Simulation summary

TaB2 (10-11) (P6/mmm)/SrAg5 (10-10) (P6/mmm) junction | r²SCAN+rVV10 | W_sep 1.84 J/m^2 | shortest distance across the interface 2.47 Å | CPD 1.38 eV
interface between Al (001) and NaF (110) (rock salt type) | r²SCAN+rVV10 | interfacial separation 2.23 Å
HfRu/α-Ga2O3 (0001) interface | r2SCAN | specific interfacial energy -0.04 J/m^2
Ga0.5625Al0.4375N/Ga0.875Al0.125N interface on a (0001) GaN substrate | HSE06 + SOC (remark: this method failed a lab check: barrier for holes) | valence-band edge of Ga0.5625Al0.4375N above that of Ga0.875Al0.125N -0.172 eV
NbB on AlP(001) | r²SCAN with HSE06 band edges (remark: this method failed its lab check) | n-SBH 0.72 eV | p-SBH 1.53 eV
PrOI (001) (P4/nmm)/CaGeN2 (100) (I-42d) junction | r²SCAN+rVV10 | W_sep 0.25 J/m^2 | shortest distance across the interface 3.15 Å | interfacial dipole -0.38 eV
P21/m Nb2Se3(10-1) on P21 HfZrO4(001) [ferroelectric hafnia (100)] | r²SCAN+rVV10 with HSE06 band edges (remark: this method failed a lab check: a barrier's change between two metals on one substrate) | n-SBH 2.13 eV | p-SBH 3.59 eV
Fm-3m Ag(111) on R3m GeTe(11-20) | r²SCAN+rVV10 with HSE06 band edges (remark: this method failed a lab check: a barrier's change between two metals on one substrate) | n-SBH 0.49 eV
Cu/3C-SiC (001) interface | r²SCAN with HSE06 band edges (remark: this method failed its lab check) | n-SBH 0.45 eV | p-SBH 1.78 eV; vs experiment: Cu on SiC: Schottky barrier for electrons = 1.3 eV (300 K, n-type, highest reported value); Cu on SiC (6H): Schottky barrier for holes = 1.39 eV (300 K, p-type, C-V)
NbRu (111) (P4/mmm)/PdP2O6 (210) (Pmna) junction | r²SCAN+rVV10 (remark: this method failed a lab check: work of separation) | W_sep 2.70 J/m^2
RuAl (110) (Pm-3m)/CrSBr (001) (Pmmn) interface | r²SCAN+rVV10 with HSE06 band edges (remark: this method failed a lab check: a barrier's change between two metals on one substrate) | n-SBH 0.36 eV | p-SBH 1.37 eV
substitutional Cd on the Al or Ga site at the AlAs/GaAs(001) heterointerface, areal density 1.56 × 10¹⁴ cm⁻² | HSE06 | energy at the Ga site in bulk GaAs relative to the main interface site -0.03 eV | ΔE (substituting for Ga in GaAs atomic layer 2, relative to the main interface site) 0.00 eV | energy of the Al-site substitutional defect in the first atomic layer on the AlAs side, relative to the primary interface site 0.00 eV | energy at the Al site in bulk AlAs relative to the main interface site 0.07 eV
In2Se3-tet/HfS3 vdW heterojunction | HSE06 with r²SCAN's spin-orbit shift | calculated bandgap of HfS3 1.937 eV | calculated bandgap of In2Se3-tet 1.504 eV
a-Sc0.9Sr0.1O1.45/Si | dielectric-dependent PBE0 (remark: a learned potential made the glass; this method failed its lab check) | calculated dielectric film band gap (Eg) 5.912 eV
a-Al2O3–Al3Ti interface | r2SCAN (remark: a learned potential made the glass) | separated-electrode WF 4.157 eV | unrelaxed W_sep 1.553 J/m^2
Si0.5Ge0.5/Si(001) heterojunction with C on an interfacial Ge or Si site, areal density 0.84 × 10¹⁴ cm⁻² | r2SCAN (remark: the alloy is an ordered stand-in) | impurity energy at the interface relative to the Si interior -0.05 eV | segregation energy from bulk Si0.5Ge0.5 -0.18 eV | shift in band alignment of Si0.5Ge0.5 with respect to silicon 0.00 eV